Relaxed structures from a DFT study of Rh on Hf's site in HfZrO4 (P-1)

They can include metastable forms and reference structures, such as a clean host or a free molecule. Learned potentials proposed many of the starting structures, and made any amorphous part.

A periodic cell (Hf11O48RhZr12, charge -4, atomic moments summing to 1 μB), relaxed in r2SCAN with forces of up to 0.24 eV/Å left:
72
Lattice="-6.0065 5.1987 -5.2178 -6.0416 -5.2094 -5.2139 -3.3502 0.0228 10.493" pbc="T T T"
O -8.493 -0.879 -7.017
Zr -10.219 0.33 -6.877
Hf -7.313 -2.404 -6.286
Hf -7.327 2.818 -6.27
O -8.921 1.638 -5.881
O -6.516 -4.061 -5.291
O -10.965 -1.239 -5.317
O -11.358 1.326 -5.057
O -6.231 1.325 -5.072
O -8.143 -1.761 -4.387
O -8.071 3.468 -4.387
Hf -9.855 -2.804 -4.148
Hf -9.793 2.385 -4.095
Zr -12.039 -0.203 -3.686
Zr -6.924 -0.243 -3.711
O -8.622 0.897 -3.349
Rh -4.448 -2.806 -3.204
O -10.47 -1.362 -2.715
O -5.315 3.854 -2.727
O -5.478 -1.128 -2.561
O -10.942 1.343 -2.467
O -5.827 1.42 -2.48
O -6.174 -4.015 -2.362
O -7.741 -0.938 -1.768
O -7.685 4.27 -1.787
O -12.751 -0.858 -1.739
O -2.441 -0.815 -1.73
Zr -9.366 0.226 -1.482
Zr -4.233 0.214 -1.504
Hf -6.425 -2.405 -1.099
Hf -6.447 2.857 -1.087
O -3.119 1.836 -0.856
O -8.231 -3.448 -0.798
O -8.156 1.729 -0.765
O -10.036 -1.294 -0.092
O -4.844 -1.27 -0.049
O -5.386 1.266 0.124
O -10.483 1.274 0.151
O -7.193 -1.768 0.839
O -12.278 -1.871 0.874
O -7.178 3.429 0.863
Hf -8.944 -2.834 1.091
Hf -8.926 2.4 1.115
Zr -6.023 -0.227 1.546
Zr -0.859 -0.146 1.473
Zr -11.153 -0.251 1.562
O -7.815 -4.403 1.726
O -12.911 0.596 1.657
O -2.71 0.84 1.749
O -7.775 0.848 1.792
O -9.509 -1.361 2.517
O -4.464 -1.364 2.539
O -9.539 3.844 2.547
O -10.07 -3.801 2.688
O -4.968 1.367 2.734
O -10.06 1.367 2.778
O -6.727 -0.805 3.491
Zr -3.348 0.214 3.709
Zr -8.513 -4.917 3.771
Zr -8.502 0.227 3.763
O -7.322 -3.428 4.193
Hf -5.672 -2.395 4.236
Hf -5.58 2.814 4.154
O -7.306 1.772 4.425
O -3.908 -1.263 5.139
O -9.285 -1.128 5.095
O -9.057 3.919 5.166
O -4.493 1.259 5.326
O -6.191 -1.749 6.087
Hf -8.03 2.413 6.384
Zr -5.121 -0.239 6.767
O -6.897 0.832 7.041

A periodic cell (Hf11O48RhZr12, charge +5), relaxed in r2SCAN with forces of up to 0.21 eV/Å left:
72
Lattice="-6.0065 5.1987 -5.2178 -6.0416 -5.2094 -5.2139 -3.3502 0.0228 10.493" pbc="T T T"
O -8.589 -0.889 -7.094
Zr -10.326 0.156 -6.632
Hf -7.385 -2.369 -6.33
Hf -7.345 2.761 -6.303
O -9.058 1.669 -6.028
O -10.926 -1.312 -5.277
O -6.239 1.248 -5.12
O -6.16 -3.82 -4.982
O -11.37 1.263 -5.014
O -8.103 -1.713 -4.467
O -8.126 3.478 -4.443
Hf -9.83 -2.825 -4.079
Hf -9.801 2.372 -4.13
Zr -12.037 -0.235 -3.65
Zr -6.9 -0.238 -3.701
O -8.607 0.838 -3.434
O -5.338 -1.834 -2.887
O -10.444 -1.373 -2.666
O -5.33 3.757 -2.689
O -5.783 1.219 -2.469
O -10.884 1.336 -2.46
O -6.047 -4.129 -2.211
O -2.55 -0.979 -1.878
O -7.556 -0.916 -1.793
O -7.674 4.228 -1.793
O -12.759 -0.859 -1.726
Zr -14.507 0.143 -1.458
Zr -9.329 0.17 -1.492
Zr -4.173 0.224 -1.459
Hf -6.432 2.745 -1.053
Hf -6.489 -2.483 -1.015
O -8.185 1.714 -0.77
O -2.984 1.686 -0.771
O -8.213 -3.495 -0.712
O -4.907 -1.298 -0.158
O -10.009 -1.254 -0.041
O -5.327 1.285 0.147
O -10.571 1.315 0.159
O -12.396 -1.654 0.841
O -7.224 3.478 0.821
O -7.217 -1.743 0.862
Hf -8.946 2.409 1.125
Hf -8.928 -2.808 1.163
Zr -11.109 -0.232 1.535
Zr -6.003 -0.208 1.512
Zr -0.882 -0.243 1.555
O -7.739 0.896 1.813
O -2.588 0.901 1.838
O -13.215 1.115 1.803
O -7.757 -4.318 1.877
O -4.426 -1.352 2.495
O -9.603 -1.34 2.547
O -9.534 3.867 2.56
O -10.076 1.358 2.744
O -10.085 -3.87 2.832
O -4.92 1.344 2.764
O -6.737 -0.89 3.466
Zr -3.358 0.237 3.74
Zr -8.446 0.268 3.718
Hf -5.456 -2.376 4.071
Hf -5.528 2.814 4.183
O -7.273 -3.396 4.396
O -7.258 1.757 4.455
O -9.047 -1.288 5.126
O -4.054 -1.259 5.164
O -9.149 3.951 5.176
O -4.477 1.327 5.397
O -6.422 -1.657 6.006
Rh -7.949 -2.689 6.06
Hf -8.032 2.394 6.357
Zr -5.071 -0.128 6.813
O -6.836 0.887 7.074

A periodic cell (Hf11O48RhZr12, charge +1, atomic moments summing to 1.9 μB), relaxed in r2SCAN with forces of up to 0.27 eV/Å left:
72
Lattice="-6.0065 5.1987 -5.2178 -6.0416 -5.2094 -5.2139 -3.3502 0.0228 10.493" pbc="T T T"
O -8.586 -0.861 -7.073
Zr -10.345 0.215 -6.668
Hf -7.406 -2.38 -6.31
Hf -7.373 2.793 -6.289
O -9.081 1.71 -6.014
O -10.954 -1.285 -5.3
O -6.25 1.222 -5.107
O -6.231 -3.879 -5.047
O -11.373 1.281 -5
O -8.138 -1.709 -4.461
O -8.102 3.468 -4.418
Hf -9.848 -2.824 -4.104
Hf -9.783 2.372 -4.098
Zr -6.886 -0.292 -3.673
Zr -12.066 -0.223 -3.644
O -8.619 0.864 -3.384
O -5.338 -1.551 -2.78
O -10.476 -1.364 -2.682
O -5.329 3.798 -2.703
O -5.825 1.293 -2.471
O -10.928 1.352 -2.437
O -6.009 -4.069 -2.251
O -7.623 -0.921 -1.783
O -2.516 -0.903 -1.82
O -7.701 4.242 -1.789
O -12.777 -0.841 -1.715
Zr -9.346 0.206 -1.487
Zr -4.236 0.192 -1.503
Zr -14.541 0.185 -1.449
Hf -6.469 -2.455 -1.066
Hf -6.476 2.796 -1.063
O -3.042 1.713 -0.795
O -8.222 -3.471 -0.726
O -8.183 1.708 -0.736
O -4.914 -1.289 -0.122
O -10.045 -1.253 -0.047
O -5.36 1.28 0.143
O -10.539 1.313 0.167
O -7.234 -1.732 0.839
O -7.222 3.477 0.84
O -12.402 -1.674 0.851
Hf -8.94 -2.799 1.146
Hf -8.937 2.4 1.138
Zr -6.03 -0.223 1.524
Zr -11.165 -0.206 1.553
Zr -0.88 -0.201 1.568
O -7.758 0.893 1.842
O -2.621 0.907 1.83
O -13.042 1.084 1.789
O -7.782 -4.304 1.882
O -9.61 -1.332 2.549
O -4.445 -1.349 2.502
O -9.551 3.872 2.555
O -10.106 -3.843 2.807
O -10.082 1.375 2.765
O -4.941 1.361 2.764
O -6.75 -0.879 3.461
Zr -3.342 0.246 3.731
Zr -8.459 0.252 3.732
Hf -5.496 -2.351 4.118
Hf -5.561 2.83 4.181
O -7.299 -3.406 4.423
O -7.285 1.767 4.464
O -9.054 -1.322 5.148
O -4.028 -1.252 5.155
O -9.146 3.937 5.172
O -4.496 1.323 5.395
O -6.341 -1.676 6.012
Rh -7.939 -2.716 6.106
Hf -8.055 2.392 6.365
Zr -5.123 -0.158 6.805
O -6.867 0.897 7.068

A periodic cell (Hf11O48RhZr12, charge -2, atomic moments summing to 1 μB), relaxed in r2SCAN:
72
Lattice="-6.0065 5.1987 -5.2178 -6.0416 -5.2094 -5.2139 -3.3502 0.0228 10.493" pbc="T T T"
O -8.513 -0.849 -7.025
Zr -10.252 0.29 -6.773
Hf -7.33 -2.372 -6.309
Hf -7.314 2.84 -6.292
O -9.033 1.776 -6.018
O -10.918 -1.245 -5.339
O -6.3 -3.91 -5.147
O -6.237 1.298 -5.106
O -11.331 1.318 -5.042
O -8.099 -1.722 -4.423
O -8.04 3.492 -4.396
Hf -9.808 -2.804 -4.149
Hf -9.751 2.4 -4.101
Zr -6.851 -0.266 -3.672
Zr -12.032 -0.203 -3.698
O -8.578 0.888 -3.406
O -10.446 -1.352 -2.726
O -5.29 3.847 -2.731
O -5.376 -1.281 -2.573
O -10.884 1.36 -2.484
O -5.805 1.383 -2.49
O -5.976 -3.975 -2.3
O -12.748 -0.873 -1.781
O -7.68 -0.911 -1.78
O -2.461 -0.835 -1.778
O -7.636 4.307 -1.786
Zr -14.486 0.247 -1.494
Zr -9.343 0.23 -1.503
Zr -4.237 0.196 -1.518
Hf -6.432 -2.387 -1.067
Hf -6.432 2.84 -1.086
O -8.218 -3.412 -0.796
O -8.149 1.744 -0.785
O -3.04 1.787 -0.835
O -10.031 -1.258 -0.095
O -4.854 -1.259 -0.041
O -10.478 1.306 0.137
O -5.347 1.286 0.119
O -12.326 -1.754 0.848
O -7.158 3.443 0.831
O -7.199 -1.738 0.853
Hf -8.939 -2.796 1.109
Hf -8.907 2.41 1.105
Zr -6.003 -0.207 1.546
Zr -0.814 -0.14 1.526
Zr -11.196 -0.175 1.554
O -7.819 -4.399 1.704
O -12.914 0.853 1.796
O -7.744 0.884 1.801
O -2.618 0.889 1.785
O -9.554 -1.328 2.522
O -4.42 -1.345 2.537
O -9.523 3.865 2.54
O -10.067 -3.811 2.749
O -4.916 1.375 2.735
O -10.045 1.394 2.764
O -6.704 -0.8 3.478
Zr -8.47 0.258 3.735
Zr -3.312 0.25 3.722
O -7.213 -3.46 4.083
Hf -5.553 -2.359 4.152
Hf -5.544 2.837 4.151
O -7.281 1.786 4.432
O -9.137 -1.185 5.12
O -3.928 -1.242 5.14
O -9.075 3.969 5.156
O -4.48 1.299 5.349
Rh -7.951 -2.764 6.036
O -6.215 -1.733 6.062
Hf -8.02 2.413 6.353
Zr -5.121 -0.209 6.766
O -6.873 0.871 7.036

A periodic cell (Hf11O48RhZr12, charge -2, atomic moments summing to 1 μB), relaxed in r2SCAN with forces of up to 0.15 eV/Å left:
72
Lattice="-6.0065 5.1987 -5.2178 -6.0416 -5.2094 -5.2139 -3.3502 0.0228 10.493" pbc="T T T"
O -8.516 -0.892 -6.994
Zr -10.214 0.244 -6.731
Hf -7.306 -2.4 -6.251
Hf -7.32 2.847 -6.267
O -8.997 1.719 -5.954
O -6.501 -4.048 -5.252
O -10.935 -1.24 -5.302
O -11.36 1.319 -5.07
O -6.246 1.348 -5.058
O -8.13 -1.735 -4.359
O -8.077 3.497 -4.378
Hf -9.838 -2.797 -4.106
Hf -9.795 2.415 -4.088
Zr -12.054 -0.198 -3.659
Zr -6.911 -0.218 -3.702
Rh -4.467 -2.765 -3.513
O -8.633 0.9 -3.381
O -10.461 -1.339 -2.692
O -5.309 3.873 -2.702
O -5.378 -1.219 -2.604
O -10.94 1.372 -2.454
O -5.821 1.402 -2.459
O -5.92 -3.851 -2.443
O -12.771 -0.876 -1.757
O -7.668 -0.864 -1.752
O -7.621 4.36 -1.754
O -2.482 -0.827 -1.746
Zr -9.369 0.25 -1.475
Zr -4.226 0.266 -1.474
Hf -6.453 2.86 -1.064
Hf -6.472 -2.354 -1.036
O -8.197 -3.436 -0.785
O -8.177 1.774 -0.775
O -3.094 1.827 -0.807
O -10.022 -1.273 -0.081
O -4.879 -1.25 -0.056
O -10.478 1.278 0.173
O -5.383 1.298 0.155
O -7.194 3.471 0.85
O -12.313 -1.76 0.874
O -7.211 -1.73 0.859
Hf -8.949 -2.813 1.117
Hf -8.93 2.416 1.134
Zr -0.852 -0.142 1.493
Zr -11.125 -0.237 1.588
Zr -6.026 -0.201 1.573
O -7.794 -4.346 1.779
O -12.861 0.759 1.837
O -7.762 0.892 1.826
O -2.66 0.879 1.801
O -9.534 -1.336 2.532
O -4.442 -1.335 2.542
O -9.551 3.865 2.558
O -10.077 -3.793 2.716
O -10.058 1.384 2.802
O -4.947 1.382 2.759
O -6.738 -0.824 3.5
Zr -3.348 0.23 3.731
Zr -8.508 -4.908 3.784
Zr -8.49 0.253 3.787
Hf -5.656 -2.394 4.231
Hf -5.571 2.842 4.172
O -7.285 -3.479 4.326
O -7.282 1.769 4.475
O -9.271 -1.115 5.118
O -3.988 -1.254 5.159
O -9.066 3.944 5.186
O -4.474 1.289 5.347
O -6.246 -1.756 6.137
Hf -8.028 2.433 6.391
Zr -5.127 -0.2 6.79
O -6.873 0.89 7.075

A periodic cell (Hf11O48RhZr12, charge -3), relaxed in r2SCAN with forces of up to 0.14 eV/Å left:
72
Lattice="-6.0065 5.1987 -5.2178 -6.0416 -5.2094 -5.2139 -3.3502 0.0228 10.493" pbc="T T T"
O -8.594 -0.943 -7.07
Zr -10.235 0.272 -6.768
Hf -7.373 -2.378 -6.319
Hf -7.362 2.796 -6.289
O -9.02 1.676 -5.884
O -6.604 -4.005 -5.287
O -10.937 -1.255 -5.309
O -11.378 1.308 -5.064
O -6.242 1.3 -5.057
O -8.169 -1.723 -4.412
O -8.098 3.465 -4.394
Hf -9.839 -2.818 -4.133
Hf -9.797 2.374 -4.064
Zr -6.875 -0.289 -3.692
Zr -12.05 -0.207 -3.67
O -8.611 0.89 -3.35
O -10.491 -1.358 -2.708
O -5.302 3.831 -2.699
O -5.426 -1.24 -2.558
O -5.836 1.382 -2.477
O -5.899 -3.91 -2.422
O -10.95 1.342 -2.445
O -7.753 -0.968 -1.797
O -12.821 -0.942 -1.8
O -2.512 -0.885 -1.779
O -7.635 4.298 -1.791
Zr -9.361 0.233 -1.483
Zr -4.26 0.2 -1.513
Zr -14.545 0.228 -1.43
Hf -6.443 -2.351 -1.073
Hf -6.436 2.835 -1.072
O -8.161 -3.495 -0.759
O -8.136 1.715 -0.755
O -3.117 1.784 -0.811
O -10.052 -1.284 -0.107
O -4.869 -1.282 -0.032
O -5.39 1.272 0.14
O -10.452 1.294 0.174
O -12.386 -1.672 0.821
O -7.243 -1.69 0.791
O -7.202 3.493 0.82
Hf -8.945 -2.811 1.106
Hf -8.903 2.402 1.134
Zr -0.861 -0.199 1.502
Zr -11.154 -0.203 1.573
Zr -6.02 -0.226 1.556
O -7.715 0.914 1.843
O -2.644 0.888 1.816
O -7.745 -4.277 1.852
O -12.551 1.14 2.108
O -9.571 -1.313 2.485
O -9.571 3.86 2.531
O -4.452 -1.349 2.558
O -10.05 -3.781 2.714
O -9.989 1.372 2.818
O -4.946 1.356 2.76
O -6.803 -0.936 3.401
Zr -3.329 0.226 3.728
Zr -8.481 0.226 3.783
Hf -5.576 2.834 4.16
Hf -5.623 -2.351 4.262
O -7.231 -3.593 4.484
O -7.246 1.702 4.504
O -3.905 -1.274 5.126
O -9.313 -1.146 5.063
O -9.137 3.867 5.137
O -4.468 1.29 5.349
O -6.262 -1.577 5.971
Rh -8.199 -3.744 6.27
Hf -8.048 2.408 6.378
Zr -5.152 -0.22 6.766
O -6.851 0.943 7.107

A periodic cell (Hf11O48RhZr12, charge -5), relaxed in r2SCAN with forces of up to 0.15 eV/Å left:
72
Lattice="-6.0065 5.1987 -5.2178 -6.0416 -5.2094 -5.2139 -3.3502 0.0228 10.493" pbc="T T T"
O -8.555 -0.897 -6.962
Zr -10.304 0.233 -6.706
Hf -7.356 -2.414 -6.277
Hf -7.375 2.806 -6.347
O -9.071 1.735 -5.974
O -10.973 -1.268 -5.288
O -6.506 -4.041 -5.224
O -6.239 1.308 -5.053
O -11.377 1.299 -5.029
O -8.154 -1.765 -4.353
O -8.061 3.441 -4.37
Hf -9.847 -2.833 -4.101
Hf -9.789 2.395 -4.063
Zr -6.867 -0.285 -3.703
Zr -12.087 -0.211 -3.649
O -8.618 0.868 -3.4
O -10.489 -1.369 -2.701
O -5.319 3.836 -2.694
O -5.398 -1.242 -2.574
O -10.929 1.354 -2.458
O -5.864 1.383 -2.469
O -5.995 -3.995 -2.319
O -7.73 -0.958 -1.818
O -12.792 -0.915 -1.773
O -7.671 4.278 -1.77
O -2.424 -0.695 -1.585
Zr -9.37 0.21 -1.502
Zr -4.258 0.228 -1.483
Hf -6.461 -2.403 -1.12
Hf -6.481 2.824 -1.061
O -8.229 -3.48 -0.814
O -8.138 1.697 -0.766
O -3.133 1.835 -0.771
O -10.049 -1.318 -0.113
O -4.879 -1.307 -0.054
O -10.387 1.184 0.12
O -5.389 1.265 0.133
O -7.271 -1.719 0.706
O -12.356 -1.722 0.845
O -7.216 3.448 0.848
Hf -8.98 -2.813 1.087
Hf -8.97 2.379 1.153
Zr -6.04 -0.276 1.511
Zr -0.852 -0.15 1.501
Zr -11.204 -0.166 1.614
O -7.812 -4.35 1.758
O -7.715 0.9 1.838
O -2.668 0.852 1.803
O -12.942 0.747 1.937
O -9.602 -1.358 2.493
O -4.417 -1.314 2.516
O -9.496 3.839 2.591
O -10.072 -3.803 2.731
O -9.969 1.294 2.845
O -4.969 1.342 2.762
O -6.874 -1.091 3.177
Zr -3.377 0.185 3.748
Zr -8.559 -4.943 3.793
Zr -8.392 0.146 3.8
Hf -5.575 2.821 4.176
O -7.287 -3.582 4.306
Hf -5.722 -2.402 4.344
O -7.267 1.724 4.49
O -9.328 -1.163 5.079
O -3.922 -1.308 5.172
O -9.085 3.925 5.188
O -4.481 1.275 5.354
O -6.536 -0.869 5.516
Hf -8.054 2.412 6.386
Rh -6.604 -2.493 6.721
Zr -5.168 -0.242 6.84
O -6.841 1.024 7.209

A periodic cell (Hf11O48RhZr12, charge -4, atomic moments summing to 1 μB), relaxed in r2SCAN with forces of up to 0.12 eV/Å left:
72
Lattice="-6.0065 5.1987 -5.2178 -6.0416 -5.2094 -5.2139 -3.3502 0.0228 10.493" pbc="T T T"
O -8.594 -0.981 -7.007
Zr -10.271 0.24 -6.714
Hf -7.364 -2.436 -6.277
Hf -7.309 2.794 -6.293
O -9.015 1.698 -5.945
O -10.968 -1.281 -5.293
O -6.484 -4.042 -5.217
O -11.353 1.304 -5.02
O -6.227 1.315 -5.027
O -8.189 -1.745 -4.388
O -8.077 3.498 -4.409
Hf -9.856 -2.842 -4.102
Hf -9.774 2.396 -4.075
Zr -6.895 -0.289 -3.706
Zr -12.064 -0.207 -3.649
O -8.61 0.903 -3.363
O -10.498 -1.363 -2.702
O -5.325 3.838 -2.699
O -5.423 -1.253 -2.593
O -5.855 1.375 -2.455
O -10.925 1.368 -2.432
O -5.971 -4.002 -2.312
O -7.76 -0.984 -1.844
O -12.789 -0.894 -1.769
O -2.55 -0.919 -1.791
O -7.691 4.251 -1.786
Zr -9.366 0.221 -1.473
Zr -4.284 0.219 -1.5
Hf -6.463 -2.401 -1.126
Hf -6.477 2.83 -1.057
O -8.192 -3.525 -0.765
O -8.131 1.684 -0.726
O -3.092 1.724 -0.736
O -10.048 -1.311 -0.106
O -4.88 -1.305 -0.065
O -5.399 1.269 0.136
O -10.405 1.207 0.182
O -7.291 -1.677 0.656
O -12.361 -1.708 0.832
O -7.234 3.492 0.846
Hf -8.959 -2.813 1.099
Hf -8.946 2.367 1.182
Zr -6.045 -0.28 1.492
Zr -0.84 -0.136 1.519
Zr -11.174 -0.219 1.618
O -2.645 0.884 1.845
O -7.743 -4.262 1.865
O -7.703 0.904 1.876
O -12.856 0.818 1.984
O -9.602 -1.374 2.501
O -4.438 -1.314 2.526
O -9.538 3.836 2.585
O -10.071 -3.84 2.734
O -4.968 1.338 2.767
O -9.99 1.298 2.862
O -6.922 -1.194 3.099
Zr -3.365 0.2 3.747
Zr -8.508 -4.905 3.824
Zr -8.342 0.118 3.832
Hf -5.578 2.83 4.17
Hf -5.665 -2.351 4.255
O -7.219 -3.57 4.526
O -7.276 1.753 4.479
O -9.351 -1.162 5.074
O -3.966 -1.319 5.173
O -9.076 3.934 5.183
O -6.583 -0.753 5.391
O -4.464 1.291 5.358
Hf -8.044 2.42 6.395
Rh -6.827 -2.437 6.569
Zr -5.195 -0.232 6.773
O -6.825 1.04 7.213

A periodic cell (Hf11O48RhZr12, charge -5), relaxed in r2SCAN with forces of up to 0.11 eV/Å left:
72
Lattice="-6.0065 5.1987 -5.2178 -6.0416 -5.2094 -5.2139 -3.3502 0.0228 10.493" pbc="T T T"
O -8.573 -0.933 -6.981
Zr -10.291 0.247 -6.722
Hf -7.358 -2.426 -6.275
Hf -7.361 2.803 -6.334
O -9.057 1.73 -5.959
O -10.973 -1.269 -5.291
O -6.503 -4.043 -5.221
O -11.372 1.299 -5.032
O -6.237 1.308 -5.039
O -8.163 -1.761 -4.363
O -8.061 3.44 -4.361
Hf -9.851 -2.837 -4.101
Hf -9.789 2.392 -4.06
Zr -6.877 -0.285 -3.702
Zr -12.079 -0.215 -3.653
O -8.617 0.873 -3.39
O -10.49 -1.373 -2.702
O -5.314 3.849 -2.703
O -5.405 -1.244 -2.577
O -10.925 1.352 -2.45
O -5.86 1.387 -2.462
O -5.982 -3.995 -2.33
O -7.743 -0.969 -1.833
O -12.797 -0.929 -1.789
O -7.674 4.27 -1.772
O -2.418 -0.705 -1.577
Zr -9.373 0.215 -1.493
Zr -4.251 0.223 -1.483
Hf -6.463 -2.402 -1.127
Hf -6.479 2.826 -1.058
O -8.22 -3.495 -0.811
O -3.131 1.819 -0.763
O -8.135 1.685 -0.749
O -10.049 -1.318 -0.112
O -4.877 -1.312 -0.057
O -5.39 1.259 0.136
O -10.398 1.185 0.151
O -7.283 -1.702 0.675
O -12.365 -1.703 0.839
O -7.219 3.452 0.845
Hf -8.971 -2.821 1.085
Hf -8.967 2.373 1.167
Zr -6.042 -0.286 1.506
Zr -0.857 -0.151 1.5
Zr -11.182 -0.199 1.621
O -7.798 -4.34 1.766
O -2.669 0.855 1.81
O -7.706 0.9 1.859
O -12.854 0.835 1.977
O -9.604 -1.369 2.495
O -4.427 -1.311 2.517
O -9.502 3.832 2.588
O -10.069 -3.814 2.73
O -4.976 1.336 2.768
O -9.973 1.29 2.856
O -6.909 -1.158 3.131
Zr -8.557 -4.948 3.791
Zr -8.355 0.13 3.822
Zr -3.382 0.182 3.753
Hf -5.577 2.824 4.173
O -7.265 -3.625 4.333
Hf -5.734 -2.393 4.346
O -7.273 1.741 4.49
O -9.336 -1.166 5.078
O -3.93 -1.315 5.172
O -9.09 3.921 5.186
O -6.562 -0.782 5.436
O -4.475 1.281 5.356
Hf -8.057 2.415 6.391
Rh -6.657 -2.39 6.686
Zr -5.186 -0.246 6.829
O -6.837 1.036 7.216

A periodic cell (Hf11O48RhZr12, charge -4, atomic moments summing to 1 μB), relaxed in r2SCAN with forces of up to 0.20 eV/Å left:
72
Lattice="-6.0065 5.1987 -5.2178 -6.0416 -5.2094 -5.2139 -3.3502 0.0228 10.493" pbc="T T T"
O -8.592 -0.95 -7.067
Zr -10.254 0.307 -6.841
Hf -7.362 -2.384 -6.319
Hf -7.356 2.81 -6.286
O -9.026 1.701 -5.897
O -6.618 -4.033 -5.314
O -10.941 -1.243 -5.313
O -6.244 1.291 -5.059
O -11.367 1.322 -5.039
O -8.154 -1.74 -4.401
O -8.08 3.467 -4.388
Hf -9.843 -2.813 -4.144
Hf -9.78 2.377 -4.071
Zr -6.864 -0.296 -3.687
Zr -12.044 -0.197 -3.684
O -8.599 0.879 -3.362
O -10.474 -1.358 -2.71
O -5.308 3.811 -2.688
O -5.424 -1.257 -2.556
O -10.925 1.341 -2.461
O -5.842 1.375 -2.477
O -6.029 -3.924 -2.295
O -12.778 -0.886 -1.77
O -7.736 -0.936 -1.771
O -2.512 -0.874 -1.78
O -7.641 4.305 -1.77
Zr -9.365 0.236 -1.484
Zr -4.263 0.194 -1.52
Zr -14.533 0.244 -1.429
Hf -6.456 -2.361 -1.052
Hf -6.436 2.84 -1.07
O -8.226 -3.438 -0.775
O -8.153 1.736 -0.77
O -3.126 1.791 -0.829
O -10.045 -1.279 -0.102
O -4.867 -1.269 -0.028
O -5.395 1.274 0.129
O -10.469 1.299 0.159
O -12.36 -1.716 0.843
O -7.226 -1.727 0.85
O -7.175 3.447 0.851
Hf -8.954 -2.822 1.111
Hf -8.916 2.411 1.127
Zr -0.832 -0.163 1.512
Zr -11.153 -0.207 1.583
Zr -6.019 -0.212 1.554
O -7.8 -4.369 1.748
O -7.744 0.886 1.805
O -2.661 0.884 1.802
O -12.493 1.153 2.119
O -9.556 -1.314 2.496
O -9.572 3.858 2.539
O -4.447 -1.349 2.554
O -10.069 -3.778 2.694
O -4.953 1.373 2.743
O -9.979 1.38 2.817
O -6.737 -0.815 3.444
Zr -3.332 0.235 3.723
Zr -8.48 0.232 3.779
O -7.29 -3.416 4.187
Hf -5.637 -2.351 4.223
Hf -5.571 2.84 4.159
O -7.272 1.75 4.469
O -3.874 -1.249 5.136
O -9.304 -1.144 5.064
O -9.122 3.85 5.136
O -4.502 1.289 5.337
O -6.225 -1.625 5.98
Rh -8.146 -3.807 6.225
Hf -8.053 2.414 6.371
Zr -5.15 -0.232 6.756
O -6.879 0.907 7.074
